Computed values

Within r²SCAN, In2HgPt3 [P4/mmm] (+1.5% biaxial strain in the (001) plane) is found to have a volume of 17.8 Å3/atom.
FeSbO4 [I41md] (+1.2% biaxial strain in the (001) plane) was studied in HSE06, where its volume equals 11.2 Å3/atom.